Simulation summary

rock-salt europium(II) selenide (Fm-3m); PBE; maximum local magnetic moment 6.79 Bohr magnetons; spontaneous magnetization 1.43 T; abs((N_↑ − N_↓)/(N_↑ + N_↓)) at EF 84 %; energy by which FM order is favored over the best competing order 23 meV per magnetic atom [observed: ordered moment 6.96 μB (NaCl type, for Eu, extrapolated to 0 K), saturation magnetisation 1.32 T]
triclinic Cu2 Ni3 S6 Sn1 (P1); r2SCAN; maximum local magnetic moment 1.15 Bohr magnetons; spontaneous magnetization 0.00 T
orthorhombic Cr3 Lu5 O12 (Pmc21); r2SCAN+U; maximum local magnetic moment 2.39 Bohr magnetons; spontaneous magnetization 0.00 T; energy by which FM order is favored over the best competing order -15 meV per magnetic atom
CrF4 (I41md); r2SCAN+U; maximum local magnetic moment 1.56 Bohr magnetons; spontaneous magnetization 0.00 T; energy by which FM order is favored over the best competing order -12 meV per magnetic atom
orthorhombic Cu1 F6 Mn2 (Pbcn); r2SCAN+U (remark: the magnetic order is undecided); maximum local magnetic moment 4.21 Bohr magnetons; spontaneous magnetization 0.00 T; energy by which FM order is favored over the best competing order -51 meV per magnetic atom
Li2Fe2(PO4)(P2O7) (P1); r2SCAN+U; maximum local magnetic moment 4.01 Bohr magnetons; spontaneous magnetization 0.00 T; energy by which FM order is favored over the best competing order -6 meV per magnetic atom
Mg2Zr7Pt (P4/mmm); r2SCAN (remark: the magnetic order is undecided); maximum local magnetic moment 0.18 Bohr magnetons; spontaneous magnetization 0.01 T; abs((N_↑ − N_↓)/(N_↑ + N_↓)) at EF 0.0 %; energy by which FM order is favored over the best competing order 0.0 meV per magnetic atom
tetragonal Fe1 O4 Rh1 (I41md); r2SCAN+U; maximum local magnetic moment 3.71 Bohr magnetons; spontaneous magnetization 0.57 T; abs((N_↑ − N_↓)/(N_↑ + N_↓)) at EF 83 %; energy by which FM order is favored over the best competing order 17.6 meV per magnetic atom